First-principles data

PBEsol gives GeSi7 (Pm) a unit-cell edge length a of 6.355 Å, a unit-cell edge length b of 3.845 Å and a lattice constant c of 6.657 Å. PBEsol gives Sn substituting for Al (site 2 of 2) in HgAl2Se4 (C2) (under +3% of biaxial strain in the (110) plane, 25% Sn) a unit-cell edge length a of 8.161 Å, a unit-cell edge length b of 11.11 Å, a lattice constant c of 5.847 Å, a doped-site bond distance d_avg, averaged over the 4 nearest neighbours of 2.696 Å and a volume change per atom of 2.409 %.